First-principles data

[DFT (PBE)] Mg5LaY4 (P4/mmm): average volume per atom = 28.2 Å³/atom
[PBE+D3(BJ)] AgO4I (I-42m), +2.4% biaxial strain in the (001) plane (remark: doubtful): c-axis lattice parameter = 6.997 angstrom, mean nearest-neighbour distance = 1.951 angstrom, shortest center-to-vertex distance in the O coordination polyhedron = 1.842 angstrom, maximum first-shell bond length around oxygen = 1.842 angstrom
[DFT (PBEsol)] Ge3Sn (P-4m2), +2% biaxial strain in the (100) plane, other dimensions held: calculated E_g = 0.00 eV
[DFT (r2SCAN)] ScInP2 (P4/mmm): length of lattice vector a = 3.807 angstrom, c-axis lattice parameter = 5.530 angstrom, ρ = 4.594 g/cm³, mean nearest-neighbour distance = 2.692 angstrom
[MACE-MPA-0 (machine-learned potential)] Cd2InAl3O8 (Cm): E_form = -2.23 eV/atom
[DFT (PBEsol)] RuIr (P4/mmm), +2.25% shear strain between [001] and [110] (remark: without LO-TO splitting): highest phonon wavenumber at q = 0 (without LO–TO splitting) = 191 1/cm
[PET-OMat-S+D3(BJ) (machine-learned potential)] Li2ZrWO6 (R3) (remark: without LO-TO splitting): highest phonon wavenumber at q = 0 (without LO–TO splitting) = 866 1/cm
[DFT (PBEsol)] Hg4Se3Te (P3m1): ρ = 7.960 g/cm³, length of lattice vector a = 4.413 angstrom, mean distance between the mercury site and the 4 closest atoms = 2.705 angstrom
[DFT (PBEsol)] MoFe2Al (Fm-3m): E_form = -0.19 eV/atom
[DFT-LDA] NaPF6 (Fm-3m): electron effective mass m* = 0.64 m_e
[DFT (PBE)] SnSiO4 (P2), +1.6% biaxial strain in the (100) plane: E_strain = 1.039 meV per atom, mean in-plane normal stress in the tension-positive convention = 0.945 GPa
[DFT (r2SCAN)] Cd3Hg3Be5ZnS12 (P31m), -3% biaxial strain in the (0001) plane: strain component in the direction normal to (0001) = 1.732 %
[DFT (PBE)] Ga4N3Bi (P-4m2): density of electronic states g(E) within roughly 0.2 eV on either side of the Fermi level = 0.269 states/eV per atom
[WC] Al4PAs2Sb (Pm): harmonic average of the effective mass of holes over crystal directions = 0.277 m_e
[DFT (PBEsol)] Sc2AlN3 (P-3m1): calculated E_g = 0.27 eV
[DFT (r2SCAN)] InCuO (C2/c), at 4 GPa: length of lattice vector a = 6.832 angstrom, b = 5.996 angstrom, c-axis lattice parameter = 10.33 angstrom, ρ = 6.412 g/cm³, mean nearest-neighbour distance = 1.983 angstrom, shortest center-to-vertex distance in the In coordination polyhedron = 2.279 angstrom